According to mBEEF, trigonal Mg2SnY3 in P-3m1 has a formation energy of -0.4 eV atom⁻¹. At the PBEsol level, tetragonal LiLuO2 in I41/amd shows a formation energy of -3.0 eV atom⁻¹. According to r2SCAN, hexagonal Au3Ni2Y3 in P-62m has a formation energy of -0.7 eV atom⁻¹. At the r2SCAN level, La5P4As in Immm shows a formation energy of -1.8 eV atom⁻¹. According to LDA, B20 AlPt in P213 (remark: doubtful: it includes the strain energy of another functional's geometry) has a formation energy of -1.0 eV atom⁻¹. Experimentally, AlPt (P213) has a formation enthalpy of -47.95 kcal/mol, or -1.04 eV/atom (298 K). According to AM05, La2PdNiSn2 in P-6m2 has a formation energy of -0.7 eV atom⁻¹. At the LDA level, rhombohedral Ag3AuS2 in R32 shows a formation energy of 0.0 eV atom⁻¹. According to PET-MAD-S 1.6 (machine-learned potential), orthorhombic MgPd2Ta in Cmmm has a formation energy of -0.4 eV atom⁻¹. At the HSE06+D3(BJ) level, InNbS3 in P21/m (remark: doubtful: it includes the strain energy of another functional's geometry) shows a formation energy of -0.9 eV atom⁻¹. At the PBEsol level, tetragonal Al2CuGaV2 in I4/mmm shows a formation energy of -0.2 eV atom⁻¹. At the HSE06 level, tetragonal AsGaInP in I-4m2 shows a formation energy of -0.4 eV atom⁻¹. At the LDA level, TiFeCo4 in F-43m (remark: doubtful: it includes the strain energy of another functional's geometry) shows a formation energy of -0.2 eV atom⁻¹. According to r2SCAN, tetragonal AgGa2Ta in P4/mmm has a formation energy of 0.0 eV atom⁻¹. According to HSE06, Pb3Nb2TiO9 in P-3m1 has a formation energy of -2.1 eV atom⁻¹. According to SevenNet-l3i5 (machine-learned potential), Ba2SiSe2S2 in P21/m has a formation energy of -1.5 eV atom⁻¹. At the rev-vdW-DF2 level, orthorhombic InS3Sc in Cmc21 shows a formation energy of -1.3 eV atom⁻¹.